monoclinic Ge1 K6 Pb1 Se6 (Cm) by PET-MAD-S 1.6 (machine-learned potential) => bulk modulus B 17 GPa